Computed values

Q: What does PBEsol give for C3Nb2Ta (P-3m1, No. 164)?
A: The cell length a is 3.144 Å, the lattice constant c is 7.706 Å, the crystallographic density Dx is 10.14 g/cm^3 and the nearest-neighbor distance averaged over all atoms is 2.216 Å.

Q: What does PBEsol give for Ir (at 12 GPa)?
A: The cell length a is 3.798 Å, the crystallographic density Dx is 23.31 g/cm^3, the nearest-neighbor distance averaged over all atoms is 2.686 Å, the shortest Ir–neighbor distance in the first coordination shell is 2.686 Å, the longest Ir bond length in the first coordination shell is 2.686 Å and the volumetric strain is -2.829 %.
Measurements on Ir (fcc, Fm-3m) at ambient pressure find a = 3.839 Å (synthetic) and a density of 22.4 g/cm³ (293 K).